| Formula | Symmetry | Case | Theory | Remark | Result |
|---|---|---|---|---|---|
| (2×1)-reconstructed Si(100) surface with each dimer atom capped by one Cl | - | S atom (in Cl2S, which has no bond to the surface; bonded to 2 Cl) of reacted SOCl2 (split into Cl2S (with no bond to the surface) and O (on Si)), adsorbed at an areal density of 0.85/nm² | r2SCAN on r2SCAN+rVV10 geometries | other products may be lower | Bader atomic charge q(S) in the electronic ground state 0.45 e |
| the aqueous cleavage of the Si-O bond of Si(OSiH3)2(O⁻)-OSiH3 (a cluster model of SiO2 in an alkali) by acid hydrolysis with H3O⁺ | - | 3 further explicit waters, etchant at 1 mol/L, associative path | LC-ωPBE-D3(BJ)/SMD//B3LYP-D4 | this method missed its lab check; the change with temperature is unreliable | log10(k_Eyring/s⁻¹) per bond at 80 °C with 1 mol/L etchant 2.6; log10(k_Eyring/s⁻¹) per bond at 160 °C with 1 mol/L etchant 4.1 |
| isolated Al2O3(100) slab of 6 cation layers built from the θ phase (C2/m) | - | 1 × (3 oxygen replaced by 2 nitrogen) on each side per 33 Å² cell, 2×1 in-plane supercell, Miller indices from a 11.8×2.9×5.6 Å cell | r2SCAN+rVV10 | not checked against measurements | bulk-referenced out-of-plane strain between cation planes 1 and 2 (labeled from the surface, two-face average) 8.6 %; bulk-referenced out-of-plane strain between cation planes 2 and 3 (labeled from the surface, two-face average) 0.3 %; bulk-referenced out-of-plane strain between cation planes 3 and 4 (labeled from the surface, two-face average) 0.1 % |
| clean Ni(111) | - | ordered monolayer of the sulfonic acid C4H10O3S (R-SO3H → RSO3* + ½ H2, R = butyl), 1-molecule cell, 3.21 molecules/nm² | BEEF-vdW on rev-vdW-DF2 geometries | not checked against measurements | per-molecule reaction energy ΔE_r (from the uncoated surface and gaseous reactant, ΔE_r < 0 favorable) -1.09 eV; bare-substrate work function 5.27 eV |
| 4H-SiC | - | As incorporated on the Si sublattice paired with Be incorporated on the Si sublattice, 4H polytype, charge 0, spin 1/2, on the hexagonal site of Si and the quasi-cubic site of Si, about C1 symmetry, nucleus: C with 4 Si at 1.89 to 1.90 Å, 2.96 Å from the atom with the most spin | HSE06 | - | smallest-magnitude principal value of the ¹³C hyperfine tensor 5.14 MHz; ¹³C hyperfine principal value A_2 (intermediate in magnitude) 5.34 MHz; A(¹³C) principal value (largest in magnitude) 25.9 MHz; core-polarization contribution to the ¹³C isotropic hyperfine coupling constant -7.55 MHz |
| substitutional C on the Se sublattice next to an adjacent V_Se in the same Se sublayer of unsupported monolayer 2H-MoSe2 | - | - | r2SCAN+rVV10+SOC | such values missed their lab check | transition level ε(1+/0) measured from the VBM -0.30 eV; transition level ε(1+/0) measured down from the CBM 1.76 eV; (+1/0) transition level referenced to vacuum -5.78 eV; transition level ε(0/1-) measured from the VBM 0.90 eV; transition level ε(0/1-) measured down from the CBM 0.57 eV; (0/-1) transition level referenced to vacuum -4.58 eV |
| Rh | Fm-3m | cleavage through a sheet of Os on Rh sites in the (111) plane, 4.0 Os per nm² or 1 per 4 primitive cells of the plane, neutral cell, cut between atomic planes 2.19 Å apart | r²SCAN | not checked against measurements; r2SCAN probably overstates the clean faces' magnetism | Griffith work of fracture after relaxation (both fracture surfaces together) 4.79 J/m^2 |
| loss of one Cl atom from adsorbed CH3Cl to the surface, forming CH3* and Cl*, on Al-terminated Ni2Al3(10-11) | - | - | r2SCAN+rVV10//rev-vdW-DF2 | not checked against measurements | reaction energy E_rxn, non-interacting separate adsorbates -2.82 eV |
| a-InZnO (In:Zn = 1:2) | - | 24 O atoms (those within 4 Å of the defect) at an O vacancy with two H 4.1 and 4.2 Å away (charge 0; as two H on metals; the missing O was bonded to 4 In; the metals nearest to the vacant site are In at 2.3 Å, In at 2.6 Å, In at 2.6 Å, In at 2.8 Å and Zn at 3.0 Å) | r²SCAN | not checked against measurements; a learned potential made the glass | initial-state ⟨E_B(defect) − E_B(no defect)⟩ for the O 1s level of the same atoms -0.08 eV |
| amorphous SiO2 surface carrying 4.1 × 10¹⁴ OH/cm² | - | band of the antisymmetric C-H stretch of CH2 bonded to two C (mixed with the antisymmetric C-H stretch of CH2 bonded to C and Si; one mode per cell) at the reacting site before the step O-H* + O-Si(nPr)Cl2* → (O)2Si(nPr)Cl* + HCl (earlier: Si(nPr)Cl3 binds at O-H and loses Cl as HCl), supercell cross-section 1.5 nm² | PBEsol | such values missed their lab check in r2SCAN+rVV10; one small patch, and a learned potential made the glass | harmonic vibrational wavenumber ν̃ 2992 1/cm |
| bare Mo(110) | - | band of the bend of CH bonded to two C and two Mo (mixed with the C-C stretch of CH bonded to two C and two Mo; the 3rd highest in wavenumber of 7 such; 2 modes per cell) at the reacting site before the step C5H5* + H* → CpH (earlier: CpH dissociates at a bond to H), 1.1 nm² cell | r2SCAN+rVV10 | not checked against measurements | surface-normal component of the infrared intensity per cell 0.2 km/mol |
| PtAl | P2_13 | isolated 1.22 nm thick (100) slab, 10-atomic-layer slab, both surfaces Al/Pt-terminated and cut 0.92 Å above the next Al/Pt layer, ordered N adlayer on the top surface at 4.2 atoms/nm² | PBEsol on rescaled r2SCAN geometries | - | DOS at E_F per conductor atom 0.212 states/(eV atom) |
| reaction Mo(PF3)* → Mo* + PF3* on Si-terminated hexagonal MoSi2(10-11) | - | - | rev-vdW-DF2 | this method missed its lab check; only an estimate, as no saddle converged | E_TS − E_IS, with the adsorbed reactant as initial state 1.17 eV |
| InSb:Se (F-43m, N_Se = 9.0×10²⁰ cm⁻³, 6.25% of Sb sites) | - | neutral dopants in a periodic supercell, lattice constants fixed at the undoped r2SCAN+rVV10 values, without SOC | LAK on r2SCAN geometries | not checked against measurements; the Fermi level is uncertain; the sampled k-points may miss some valleys | Fermi energy measured from the bottom of the conduction band 1.064 eV |
| initially bare GaAs(110), after adsorbing 4.4 HBr per nm² | - | 1.35 nm² cell | r2SCAN+rVV10 | from a provisional projection | ICOHP_avg,before of retained As–Ga back bonds for surface As that ends up bonded to 1 added H -5.25 eV; post-modification mean ICOHP of surviving back bonds to Ga at surface As bonded to 1 added H -5.04 eV |
| Pt(MeCp)Me3 adsorbed on bare β-Si3N4(0001) | - | coverage 0.67 per nm², reacted: split into PtC9H15 (on N and Si) and H (on N), 3 Pt-C and 1 C-H bonds opened | ωB97M-V//r2SCAN+rVV10 | not checked against measurements; the surface is metastable, as it has a lower form; other products may be lower | reactive adsorption energy from the gas (negative if exothermic) -7.48 eV |
| AlN(10-10) with coadsorbed NH2 and H, one on each first-layer Al and N atom, respectively | - | Si atom (in Cl3Si; bonded to 3 Cl, and to 2 N of the surface) of the adsorbed product of the step N-H* + SiCl4 → N-SiCl3* + HCl, adsorbed at an areal density of 1.08/nm² | PBEsol ΔSCF on r2SCAN+rVV10 geometries | its lab check passed, but had no case like this; the product may have lower forms | Si 2p3/2 core-level binding energy (CLBE, from the surface's pre-adsorption vacuum level, aligned to one measured peak) 106.15 eV |
| gas-phase protolysis NiCp2 + CH3CH2OH → Ni(CH3CH2O)Cp + CpH | - | - | r2SCAN-D4//ωB97X-D3(BJ) | the same calculation in ωB97M-V missed its lab check on transition metals' reaction enthalpies | Δ_rH(298 K) 91.9 kJ mol⁻¹ |
| TaN(001)/a-SiO2/TaN(001) (+4.0 O/nm²) | - | Si atom (bonded to 3 O at 1.63 to 1.65 Å and 1 N at 1.69 Å; bonded to the added N; 2.9 Å into the amorphous SiO2 from the electrode's outer plane) at interstitial N (2.0 Å into the amorphous SiO2 from the electrode's outer plane) in a stack | r2SCAN ΔSCF | atoms' shifts narrowly missed their lab check; one small model of the interface; atoms move off their sites; the frozen core made Si's shifts 12% too large in test molecules | defect-induced shift in the Si 2p binding energy of the same atom -0.96 eV |
| clean W(110) | - | C atom (in C2H6N; bonded to 3 H and N; one of 4 alike) of the adsorbed product of the step Ti(NMe2)3* → Ti(NMe2)2* + NMe2* (earlier: Ti(NMe2)4 dissociates at its bond to NMe2), adsorbed at an areal density of 0.88/nm² | r2SCAN on r2SCAN+rVV10 geometries | the product may have lower forms | Bader atomic charge q(C) in the electronic ground state 0.35 e; Bader charge of C with the core hole (hole charge included) -0.75 e; Bader electrons gained by the adsorbate upon core-hole creation (overestimates the charge transfer) 0.56; difference between the highest and lowest initial-state C 1s shifts of like atoms 0.12 eV |
| interstitially incorporated Pd in amorphous InGaZnO4 | - | charge state +2, averaged over cells | r2SCAN+rVV10 on r2SCAN geometries | not checked against measurements; a learned potential made the glass; a saddle is unconfirmed; a lower path may be missing | diffusion barrier for 10 Å of travel starting at the global-minimum site 2.94 eV |
| ordered Hf0.5Zr0.5O2 | Cmmm | Pd incorporated on the Zr sublattice | HSE06 | - | shortest Pd–O separation, defect charge -3 2.20 Å; Pd off-site displacement, q = -3 0.00 Å; shortest Pd–O separation, defect charge -4 2.01 Å; Pd off-site displacement, q = -4 1.22 Å |
| zinc-blende SiGe | F-43m | Tc on Si's site, an ordered alloy, in its lowest form at each charge | r²SCAN | not checked against measurements | lowest principal value of the force dipole tensor at defect charge q = 0 (positive when it dilates the crystal) 1.0 eV; intermediate eigenvalue of the elastic dipole tensor in charge state 0 (positive for lattice expansion) 1.0 eV; largest principal value of the elastic dipole tensor in charge state 0 (positive for lattice expansion) 2.2 eV |
| Ru | P63/mmc | free-standing 0.68 nm thick (11-20) film, 5 atomic layers, with 5 Cl atoms/nm² adsorbed in an ordered layer on the top face, 300 K, current along [1-100] | r²SCAN | not checked against measurements; magnetic here, unlike the bulk, perhaps spuriously; functionals differ widely on its moments | width-normalized ballistic conductance at ΔE_F = -0.2 eV 5.92 G₀/nm; width-normalized ballistic conductance at ΔE_F = -0.1 eV 6.16 G₀/nm; width-normalized ballistic conductance at ΔE_F = +0.1 eV 5.12 G₀/nm; width-normalized ballistic conductance at ΔE_F = +0.2 eV 4.89 G₀/nm |